First-principles data

MgYHgTl [F-43m], neutral Y-on-Mg antisite, 32-atom cell
functional: r2SCAN meta-GGA
mean outward shift of the defect site's first shell of neighbours: 0.020 Å
largest shift of a host atom: 0.093 Å

Ba₃MgAg₃ [P-1]
functional: HSE06 hybrid DFT
density of states within about 0.4 eV of the Fermi level: 0.588 states/eV per atom

ZnIn₃AsSe₄ [P1], Ge(In) center (site 2 of 3), substituted fraction x = 1/12
functional: r2SCAN+D3(BJ)-ATM
remark: doubtful: it includes the strain energy of another functional's geometry
substitution energy: 1.83 eV

CaMgIn [P4/nmm], (001) surface, 16.4 Å film
functional: r2SCAN+SOC
remark: doubtful
density of states within about 0.2 eV of the Fermi level: 0.533 states/eV per atom

CaYPt₂(110) surface [Fm-3m], 7.3-Å-thick slab
functional: r2SCAN meta-GGA
work function: 3.17 eV

MgRuAs(10-10) surface [P-62m], 17.3-Å-thick slab
functional: HSE12
density of states within about 0.2 eV of the Fermi level: 0.286 states/eV per atom

Ti₃Mo₂Zn [P4/mmm]
functional: DFT (PBEsol)
remark: without LO-TO splitting
highest zone-center phonon: 286 cm-1

TaNb₂Co₉(0001) surface [R-3m], 12.3-Å-thick slab
functional: DFT (PBEsol)
magnetic moment: 0.47 μB/atom

ScCoRhSn [Pmmm]
functional: WC
remark: doubtful: it includes the strain energy of another functional's geometry
energy of mixing from ScCo2Sn and ScRh2Sn in the P4/mmm structure: 21.26 meV/atom

Ba2Pd6GeAs [R-3m], (11-20) surface, 10.0 Å film
functional: SevenNet-0 (machine-learned potential)
surface energy: 0.82 J/m2

K₃ScV₂O₈ [P-3m1], Va(O)× center (2-fold site), 42-atom supercell, referenced to the pure elements
functional: r2SCAN+rVV10
formation energy: 5.40 eV

CoNi₂Te₂(010) surface [Ibam], 5.2-Å-thick slab
functional: r2SCAN meta-GGA
mean distance to the nearest neighbour: 2.523 Å
distance between the film's outermost nuclei: 3.211 Å
shortest distance between two atoms: 2.518 Å